Calculated properties

EuPo (Fm-3m) was studied in r2SCAN+rVV10, where its ω_p equals 0.82 eV, its root-mean-square Fermi velocity equals 2.82 ×10⁵ m/s, its bulk resistivity × electron mean free path equals 237 ×10⁻¹⁶ Ω m² and its spin polarization of the current equals 100 %.
Within r2SCAN+rVV10, monoclinic NaSr2AcS4 (sodium strontium actinium sulfide) (P2/m, #10) is found to have an average electron effective mass of 0.49 m_e.